[r²SCAN] Sr₄Cu₄TeSSe₄ (P1̄, no. 2): crystallographic density Dx = 4.994 g cm⁻³, nearest-neighbor distance averaged over all atoms = 2.581 Å, a = 6.211 Å, lattice constant b = 7.370 Å, cell length c = 9.064 Å, mean distance between the Sr site and its first-shell neighbors = 3.294 Å
[r²SCAN] SnHg₂Zn₂Se₅ (R3m, no. 160): crystallographic density Dx = 6.223 g cm⁻³, nearest-neighbor distance averaged over all atoms = 2.588 Å, a = 4.174 Å, cell length c = 55.47 Å, mean distance between the tin site and the 4 closest atoms = 2.908 Å
[r²SCAN] Cu₂Si₂PBi₃ (C2, no. 5): crystallographic density Dx = 6.948 g cm⁻³, nearest-neighbor distance averaged over all atoms = 2.403 Å, a = 11.94 Å, lattice constant b = 6.329 Å, cell length c = 5.627 Å, lattice angle β of the conventional cell = 109.0 deg
[r²SCAN] TiAgNiGa (F4̄3m, no. 216): crystallographic density Dx = 8.187 g cm⁻³, nearest-neighbor distance averaged over all atoms = 2.655 Å, a = 6.132 Å, mean distance between the silver site and the 8 closest atoms = 2.655 Å
[PBEsol] TiMn (P4/nmm, no. 129): crystallographic density Dx = 6.437 g cm⁻³, nearest-neighbor distance averaged over all atoms = 2.472 Å, a = 2.737 Å, cell length c = 7.080 Å, mean distance between the titanium site and the 14 closest atoms = 2.876 Å
[r²SCAN] NbRu₈ (I4/mmm, no. 139): crystallographic density Dx = 11.81 g cm⁻³, nearest-neighbor distance averaged over all atoms = 2.645 Å, a = 8.154 Å, cell length c = 3.813 Å, mean distance between the niobium site and the 12 closest atoms = 2.755 Å
[r²SCAN] FeCdSn₅ (Ama2, no. 40): crystallographic density Dx = 7.535 g cm⁻³, nearest-neighbor distance averaged over all atoms = 2.651 Å, a = 6.686 Å, lattice constant b = 9.547 Å, cell length c = 10.52 Å, mean distance between the tin site and the 11 closest atoms = 3.236 Å
[r²SCAN] Zn₂Cd₂S₃Se (P4/mmm, no. 123): crystallographic density Dx = 5.761 g cm⁻³, nearest-neighbor distance averaged over all atoms = 2.665 Å, a = 5.331 Å, cell length c = 5.383 Å, mean distance between the zinc site and the 6 closest atoms = 2.674 Å
[r²SCAN] Pb₄CdS₄Te (I4/m, no. 87): crystallographic density Dx = 7.318 g cm⁻³, nearest-neighbor distance averaged over all atoms = 2.821 Å, a = 9.531 Å, cell length c = 5.980 Å, mean distance between the cadmium site and the 6 closest atoms = 2.879 Å
[PBEsol] Ag₃ClI₂ (Imm2, no. 44): crystallographic density Dx = 5.498 g cm⁻³, nearest-neighbor distance averaged over all atoms = 2.648 Å, a = 4.471 Å, lattice constant b = 13.41 Å, cell length c = 6.174 Å, mean distance between the Ag site and its first-shell neighbors = 2.585 Å
[r²SCAN+D3(BJ)] TiNbZrS3Se3 (R3): crystallographic density Dx = 4.835 g cm⁻³, nearest-neighbor distance averaged over all atoms = 2.499 Å, a = 6.126 Å, cell length c = 17.91 Å, mean distance between the niobium site and the 6 closest atoms = 2.535 Å
[r²SCAN] Ag₄SeO₅ (I4/m, no. 87): crystallographic density Dx = 7.797 g cm⁻³, nearest-neighbor distance averaged over all atoms = 1.995 Å, a = 8.301 Å, cell length c = 3.650 Å, mean distance between the selenium site and the 6 closest atoms = 1.811 Å
[r²SCAN] CdAl₂HfO₆ (P6̄m2, no. 187): crystallographic density Dx = 5.955 g cm⁻³, nearest-neighbor distance averaged over all atoms = 1.988 Å, a = 3.351 Å, cell length c = 12.64 Å, mean distance between the aluminum site and the 6 closest atoms = 2.133 Å
[PBEsol] ordered Sn₂.₅Si₀.₅C₂ (Cm, no. 8): crystallographic density Dx = 6.578 g cm⁻³, nearest-neighbor distance averaged over all atoms = 2.038 Å, a = 10.37 Å, lattice constant b = 3.491 Å, cell length c = 9.852 Å, lattice angle β of the conventional cell = 108.5 deg
[PBEsol] Ta₂Mn₂FeAl (Cmcm, no. 63): crystallographic density Dx = 11.57 g cm⁻³, nearest-neighbor distance averaged over all atoms = 2.494 Å, a = 4.802 Å, lattice constant b = 8.398 Å, cell length c = 7.894 Å, mean distance between the tantalum site and the 16 closest atoms = 2.858 Å
[r²SCAN] CuCoNiSn2 (P3m1): crystallographic density Dx = 8.883 g cm⁻³, nearest-neighbor distance averaged over all atoms = 2.522 Å, a = 4.151 Å, cell length c = 5.244 Å, mean distance between the cobalt site and the 11 closest atoms = 2.692 Å